- PdNbO4 (space group Pc): r²SCAN formation energy -1.85 eV/atom
- TaVNi4 (space group P4/mmm): r²SCAN (remark: the magnetic order is undecided) largest atomic moment 0.34 μB, magnetisation 0.00 T, size of the spin polarisation at Fermi level 0.00 %, lead of parallel spins over the best other order -2 meV per magnetic atom
- MgCoN (space group Pnma): PBEsol magnetic moment 0.00 μB/atom
- LuCr2Ga4 (space group I4/mmm): r²SCAN density 8.10 g/cm³, energy above competing phases 38 meV/atom, cohesive energy 3.54 eV/atom, states at Fermi level 0.31 per eV per atom